According to hybrid DFT (HSE06), hexagonal ScZn$_{2}$ [P6$_{3}$/mmc] (r2SCAN lattice parameters and atomic positions) has a specific Sharvin conductance, (0001) plane of 0.377 ×10¹⁵ S/m², a specific Sharvin conductance, (10$\bar{1}$0) plane of 0.469 ×10¹⁵ S/m², a specific Sharvin conductance, (11$\bar{2}$0) plane of 0.473 ×10¹⁵ S/m² and a specific Sharvin conductance, (10$\bar{1}$1) plane of 0.460 ×10¹⁵ S/m².